formula  space group  case  theory  result
tetragonal O6RuSr2Zn  I4/m, #87  -  DFT-r2SCAN  mean atomic volume 12.2 Å³ per atom
orthorhombic Al3As2P  Imm2, #44  +1.5% biaxial strain in the (001) plane  DFT-PBEsol  total energy per atom referenced to zero strain 3.357 meV atom⁻¹; average in-plane stress (σxx + σyy)/2 (tensile > 0) 1.616 GPa
trigonal NiPtSi  P3m1, #156  +2.4% uniaxial strain along [1-100]  DFT-PBEsol  mean atomic volume 13.2 Å³ per atom
trigonal HfLi3Se6Zr2  P-31m, #162  -  rev-vdW-DF2  mean atomic volume 20.1 Å³ per atom
monoclinic CaI6Th  C2/m, #12  -  r²SCAN+D4  harmonic average of the effective mass of holes over crystal directions 1.292 mₑ
tetragonal AsTeY  P4/nmm, #129  -  DFT-HSE06  mean atomic volume 24.9 Å³ per atom
monoclinic CdGeNa2Se2Te2  C2, #5  -  optPBE-vdW  harmonic average of the effective mass of holes over crystal directions 1.901 mₑ
tetragonal MnNiSi4  P4/mmm, #123  -  rSCAN  electronic density of states near the Fermi level (within about 0.2 eV) 0.448 states/eV per atom